Calculated properties

## Cs2MgH4 [I4/mmm], under biaxial strain of -2.4% in the (100) plane
HSE06 results
theoretical electronic band gap: 4.0 eV

## TaNbZnNi [P4mm]
PBEsol results
V/N: 15 Å^3/atom